Computed values

NiAl [Pm-3m], Ni excess of 0.2 at.% / RPBE + transition-state theory with r²SCAN vibrations (remark: the same calculation in r2SCAN missed its lab check on diffusion in compounds; a lower path may exist) / local Arrhenius slope at 300 °C, as an activation energy, of the net-transport (not tracer) diffusivity of Ni: 2.62 eV / log10 of the mass-transport (non-tracer) diffusion coefficient of Ni in cm²/s at 100 °C: -38.5 / log10 of the mass-transport (non-tracer) diffusion coefficient of Ni in cm²/s at 300 °C: -26.6 / log10 of the mass-transport (non-tracer) diffusion coefficient of Ni in cm²/s at 400 °C: -23.0
Ni2Si [Pnma], Ni excess of 0.2 at.% / r²SCAN + transition-state theory with r²SCAN vibrations (remark: this method missed its lab check on diffusion in compounds; a lower path may exist) / activation energy for net-transport (not tracer) diffusion of Ni along the b axis at 300 °C: 1.85 eV / lg D of Ni parallel to b at 100 °C, mass-transport diffusivity rather than tracer diffusivity, D in cm² s⁻¹: -27.6 / lg D of Ni parallel to b at 300 °C, mass-transport diffusivity rather than tracer diffusivity, D in cm² s⁻¹: -20.0 / lg D of Ni parallel to b at 400 °C, mass-transport diffusivity rather than tracer diffusivity, D in cm² s⁻¹: -17.4 / pre-exponential D_0 for net mass transport of Ni along [010], non-tracer: 0.0002 cm²/s / activation volume for net-transport (non-tracer) diffusion of Ni along the b axis: 0.73 atomic volumes
Ni5Al3 [Cmmm], 0.2 at.% Ni excess, a < b / RPBE + transition-state theory with r²SCAN vibrations (remark: the same calculation in r2SCAN missed its lab check on diffusion in compounds; a lower path may exist) / activation energy for net-transport (not tracer) diffusion of Ni along the b axis at 300 °C: 2.29 eV / lg D of Ni parallel to b at 100 °C, mass-transport diffusivity rather than tracer diffusivity, D in cm² s⁻¹: -31.8 / lg D of Ni parallel to b at 300 °C, mass-transport diffusivity rather than tracer diffusivity, D in cm² s⁻¹: -21.0 / lg D of Ni parallel to b at 400 °C, mass-transport diffusivity rather than tracer diffusivity, D in cm² s⁻¹: -18.0
Al3Ni [Pnma], Al excess of 0.2 at.% / PBEsol + transition-state theory with r²SCAN vibrations (remark: the same calculation in r2SCAN missed its lab check on diffusion in compounds; leaves out a mechanism that could be faster; a lower path may exist) / Arrhenius activation energy of the a-axis net-transport diffusion coefficient (not the tracer one) of Ni at 300 °C: 2.61 eV / lg D of Ni parallel to a at 100 °C, mass-transport diffusivity rather than tracer diffusivity, D in cm² s⁻¹: -37.2 / lg D of Ni parallel to a at 300 °C, mass-transport diffusivity rather than tracer diffusivity, D in cm² s⁻¹: -24.8 / lg D of Ni parallel to a at 400 °C, mass-transport diffusivity rather than tracer diffusivity, D in cm² s⁻¹: -21.4
NiSi [Pnma], stoichiometric crystal / PBEsol + transition-state theory with r²SCAN vibrations (remark: the same calculation in r2SCAN missed its lab check on diffusion in compounds; a lower path may exist) / Arrhenius activation energy of the a-axis net-transport diffusion coefficient (not the tracer one) of Ni at 300 °C: 3.36 eV / lg D of Ni parallel to a at 100 °C, mass-transport diffusivity rather than tracer diffusivity, D in cm² s⁻¹: -45.8 / lg D of Ni parallel to a at 300 °C, mass-transport diffusivity rather than tracer diffusivity, D in cm² s⁻¹: -29.9 / lg D of Ni parallel to a at 400 °C, mass-transport diffusivity rather than tracer diffusivity, D in cm² s⁻¹: -25.5
Ni3Si [Pm-3m], Si excess of 0.2 at.% / PBEsol + transition-state theory with r²SCAN vibrations (remark: the same calculation in r2SCAN missed its lab check on diffusion in compounds) / local Arrhenius slope at 300 °C, as an activation energy, of the net-transport (not tracer) diffusivity of Ni: 2.34 eV / log10 of the mass-transport (non-tracer) diffusion coefficient of Ni in cm²/s at 100 °C: -33.3 / log10 of the mass-transport (non-tracer) diffusion coefficient of Ni in cm²/s at 300 °C: -22.6 / log10 of the mass-transport (non-tracer) diffusion coefficient of Ni in cm²/s at 400 °C: -19.5